MS2 run on rhombohedral intermetallic CuNiAl12 (space group R-3, rhombohedral) finished: DOS near EF (about ±0.4 eV) = 0.386 states/eV per atom